DFT results

- perovskite SrIrO3(100) slab (Pnma, no. 62), film thickness 8.4 Å: DFT (LDA) (remark: doubtful: the cells may differ in a second way, such as a distortion that only some of them made, so their differences needn't come from the stated change) electronic density of states near the Fermi level (within about 0.2 eV) 0.627 states/eV per atom